We ran r²SCAN on an In atom (bonded to 5 O; to 6 O without the defect; 2.58 Å from the defect) at interstitial H (charge +1; as a hydroxyl; nearest metals Ga at 2.3 Å, Zn at 2.5 Å, In at 2.6 Å, In at 2.9 Å and Ga at 2.9 Å) in amorphous In-Ga-Zn-O (In:Ga:Zn = 1:3:6) (remark: not checked against measurements; a learned potential made the glass; without the cell's charged background, about 0.2 eV higher per unit of positive charge; with the core hole its sign may differ) and found that its initial-state In 1s binding-energy shift (relative to its element's mean in the defect-free film) is 0.49 eV and its initial-state In 1s binding-energy shift (relative to the same atom without the defect) is 0.04 eV. When 4H-SiC (P63mc) with Sn on 0.781% of the Si sites (3.8×10²⁰ cm⁻³) (periodic array of neutral dopants, site beside 4 C (hexagonal), at the undoped r2SCAN lattice, site symmetry 3m, no spin-orbit coupling) is calculated with r²SCAN (remark: not checked against measurements; another form is close in energy, and other methods may prefer it), the band velocity relative to the undoped band's (corrected for the array's band folding, conduction band, at the level that one electron per dopant would reach) is 0.99, the spectral weight kept by the unfolded band (conduction band, at the level that one electron per dopant would reach) is 98 %, the share of the band on Sn (conduction band, at the level that one electron per dopant would reach) is 0.6 % and the share of the band on the replaced atom before doping (conduction band, at the level that one electron per dopant would reach) is 0.6 %. We ran ωB97X-D3(BJ) on gaseous SiCl3(OSiMe3) (name: trichloro(trimethylsiloxy)silane) and found that its zero-point energy is 3.345 eV. When cubic cobalt disilicide (CoSi2) (space group Fm-3m) (fluorite structure, uniaxial tension along [100], all other stress components relaxed) is calculated with GGA-PBEsol (remark: past the first instability in r2SCAN), the true tensile stress (at 15% tensile strain) is 16.0 GPa, the true tensile stress (at 17.5% tensile strain) is 18.1 GPa, the true tensile stress (at 20% tensile strain) is 20.5 GPa, the true tensile stress (at 22.5% tensile strain) is 23.4 GPa, the true tensile stress (at 25% tensile strain) is 26.1 GPa and the true tensile stress (at 27.5% tensile strain) is 28.8 GPa. When the intermediate in the aqueous cleavage of the Si-N bond of SiCl(OH)2-NHSiH3 (a cluster model of nitride with leftover Cl) by HF with H3O⁺ (3 further explicit waters, etchant at 1 mol/L, its parts already together, associative path; at this point: adduct) is calculated with B3LYP-D4/C-PCM, the Si-N distance (bond to the leaving group) is 1.931 Å, the Si-F distance (new bond) is 1.625 Å and the angle between the new bond and the bond to the leaving group is 89 degrees. We ran rev-vdW-DF2//r2SCAN+rVV10 on the reaction WF6 → WF5* + F* at a full inhibitor layer of acetic acid (bound by AcOH + OH* → C2H3O2* + H2O; 3.4 per nm²) on amorphous SiO2 with 4.1 OH per 100 Å² of surface (1.45 nm² supercell) (remark: not checked against measurements; one patch of a glass that a learned potential made; the slab has a lower form) and found that its transition-state energy (relative to the separated reactants) is 0.91 eV, its activation barrier (from the adsorbed state) is 1.23 eV and its shift of the transition-state energy by the inhibitor (inhibited less uninhibited surface, each at its best site) is 0.37 eV. We ran HSE06-D3//r2SCAN+rVV10 on F2 adsorbed on germanium (100)-(2×1) terminated with one Cl per dimer atom (coverage 0.78 per nm², reacted: split into 2 × F (on Ge), 1 F-F bond opened) (remark: not checked against measurements; other products may be lower) and found that its reactive adsorption energy from the gas (negative if exothermic) is -6.23 eV. When near-interfacial V_O defect with one S atom added, a-Al2O3 on a-InGaZnO4 (at a depth of 0.6 Å in amorphous Al2O3 from interface 1) is calculated with HSE (remark: one site in one model; a lower structure may be missing; not checked against measurements), the binding energy (positive if bound) relative to a free S atom (Fermi level at the CBM of amorphous InGaZnO4) is 1.97 eV. We ran r2SCAN+rVV10 on polar orthorhombic (Pca21) ZrO2 with Sr on 6.25% of the cation sites and Mo on 6.25% of the cation sites (stress-free, one quasi-random Zr28Sr2Mo2O64 cell) (remark: functionals disagree widely) and found that its mean static permittivity (at fixed strain) is 31.1, its static permittivity along the long axis a (at fixed strain) is 23.1, its static permittivity along b (at fixed strain) is 32.3 and its static permittivity along the polar axis c (at fixed strain) is 38.1. We ran r2SCAN+rVV10 on Ir_5 on Si(111):CH3, one CH3 per outermost Si atom (best structure from the search, no reaction with the substrate) (remark: this method missed its lab check; rests on an intact structure that is metastable against reacting with the surface) and found that its energy per atom relative to the bulk metal is 3.66 eV, its binding energy per atom against free atoms (positive if bound) is 3.92 eV and its energy to split into adsorbed clusters of 3 and 2 atoms is 4.99 eV. We ran r2SCAN+rVV10//rev-vdW-DF2 on CF2C(O)CCO/Cu(111) (remark: the same calculation in rev-vdW-DF2 missed its lab check) and found that its formation energy (against H2O(g), CH4(g), HF(g) and H2(g)) is 9.24 eV. When a defect pair of a substitutional N impurity at the O site and a substitutional Sn impurity at the Hf site (N_{O}–Sn_{Hf}) in monoclinic hafnium(IV) oxide (charge -1, on the O site with 4 Hf at 2.14 to 2.25 Å, atom: Hf with 6 O at 2.06 to 2.26 Å and 1 N at 2.19 Å, 2.2 Å from the defect) is calculated with r²SCAN, the Bader charge of Hf (ground state) is 2.61 e and the change in the Bader charge of Hf (from the perfect crystal) is -0.04 e. When gaseous SiF2(OEt) (name: ethoxodifluorosilicon) is calculated with ωB97M-V without VV10//ωB97X-D3(BJ), the dipole moment is 2.70 D. When the reaction Ge-H* + SiH3Me → Ge-SiH2Me* + H2 (SiH3Me = methylsilane) on dimerized (100) face of Si0.5Ge0.5 (2×1 reconstruction, every dimer atom singly H-terminated) (1.22 nm² supercell) is calculated with ωB97M-V//r2SCAN+rVV10 (remark: r2SCAN+rVV10 missed its lab check on barriers; one random arrangement of the alloy), the activation barrier (from the adsorbed state) is 2.29 eV and the transition-state energy (relative to the separated reactants) is 1.95 eV. When the O atom (of those within 4 Å) whose 1s level changes most at an O vacancy (charge 0) in reduced-density amorphous InGaZnO4 (ρ = 4.75 g cm⁻³) is calculated with LAK on r2SCAN geometries (remark: such values missed their lab check; a learned potential made the glass; some sites aren't minima in HSE06; some sites include a lasting rearrangement of the glass), the size of the quadrupole coupling C_Q of ¹⁷O (mean over the 6 sites where it's bonded to 1 In, 1 Ga and 1 Zn) is 4.75 MHz. When the gas-phase ion-pair formation e⁻ + GaCl2(StBu) → GaCl(StBu)⁺ + Cl⁻ + e⁻ is calculated with PBE0-D3(BJ)//ωB97X-D3(BJ) (remark: not checked against measurements), the thermochemical threshold energy at 0 K is 7.64 eV. We ran r²SCAN on interstitial molecular O2 in amorphous gallium zinc oxide (Ga:Zn = 1:5) (at a site beside a void where it rests at charge 0 as a triplet O2 molecule, with O bonded to Zn at 2.29 Å, and O bonded to Zn at 2.44 Å) (remark: a learned potential made the glass; not checked against measurements, and a related check on crystals missed; one site in one model; includes a lasting rearrangement of the glass) and found that its effective correlation energy U is 0.06 eV. When the gas-phase reaction In(NEt2) → In(NHEt) + C2H4 is calculated with r2SCAN-D4//PBE0-D3(BJ) (remark: not checked against measurements), the reaction enthalpy at 298 K is 89.8 kJ/mol. We ran ωB97M-V/C-PCM//B3LYP-D4 on Si(CH3)(NH2)2–NHSiH3 + H3O⁺(aq) (Si–N acid hydrolysis, SiCN cluster model) (associative pathway, 3 additional explicit waters, etchant concentration 1 mol/L) (remark: this method missed its lab check) and found that its Gibbs energy of the reactant complex relative to the separated reactants (25 °C) is -25.3 kJ/mol, its Gibbs energy of the first transition state relative to the separated reactants (Si-O forms, 25 °C) is -9.7 kJ/mol, its Gibbs energy of the first intermediate relative to the separated reactants (adduct, 25 °C) is -20.2 kJ/mol, its Gibbs energy of the second intermediate relative to the separated reactants (adduct, 25 °C) is -6.4 kJ/mol, its Gibbs energy of the third transition state relative to the separated reactants (H transfer, 25 °C) is 5.6 kJ/mol and its Gibbs energy of the third intermediate relative to the separated reactants (adduct, 25 °C) is -49.2 kJ/mol. We ran r2SCAN + dilute-defect thermodynamics on TiSi2 (space group Fddd) (0.2 at.% excess Ti, with a the shortest axis and c the longest) (remark: this method missed its lab check on diffusion in compounds) and found that its effective activation energy at 300 °C of diffusion by the Si vacancy, formation plus migration (along b) is 2.09 eV, its effective activation energy at 300 °C of diffusion by the Ti vacancy, formation plus migration (along b) is 8.00 eV, its effective activation energy at 300 °C of diffusion by the Si interstitial, formation plus migration (along b) is 3.51 eV and its effective activation energy at 300 °C of diffusion by the Ti interstitial, formation plus migration (along b) is 3.33 eV. We ran HISS on substitutional Sn on an Ga site with added H near the amorphous HfO2/amorphous InGaZnO4 interface (at a depth of 6.2 Å in amorphous InGaZnO4 from interface 1) (remark: one site in one model; shallow levels aren't counted) and found that its stable charge across the gap of amorphous InGaZnO4 is 2 e. When hexagonal tantalum disilicide (TaSi2) (space group P6222) is calculated with PBEsol + non-self-consistent spin-orbit coupling on rescaled r2SCAN geometries (remark: not checked against measurements), the bulk ballistic conductance per area at 300 K (along [11-20]) is 0.372 ×10¹⁵ S/m². When gaseous BMe2(OAc) (name: (acetato)dimethylborane) is calculated with CCSD(T)//ωB97X-D3(BJ) (remark: not checked against measurements; the ion is at best metastable; a dipole-bound anion wouldn't show in this basis), the adiabatic electron affinity is -0.30 eV. We ran r²SCAN on diffusion of interstitial N in tetragonal copper dialuminide (CuAl2) (space group I4/mcm) (at the highest-energy transition state for diffusion along [001], N coordinated by 5 Al) and found that its vibrational energy ħω of N in the fixed host (lower of two modes across the path) is 64 meV and its vibrational energy ħω of N in the fixed host (higher of two modes across the path) is 71 meV.